hexagonal BaTiSe3, under uniaxial strain of +2% in the [0001] direction, other dimensions fixed by DFT-PBEsol => energy relative to the unstrained cell 2.805 meV/atom, uniaxial stress, positive in tension 1.912 GPa
W2MoSe3STe2 [P1], P1 ordering, 38% unlike pairs by HSE06+D3 => density 8.488 g/cm³, mean distance to the nearest neighbour 2.517 Å, lattice constant a 6.643 Å, lattice constant b 7.031 Å, lattice constant c 8.767 Å
HfTi2C2 [P3m1] by DFT-PBEsol => volume 13.1 Å³/atom
RbTlCu4Cl4I2 [Pm] by DFT-HSE06 => formation energy -0.89 eV/atom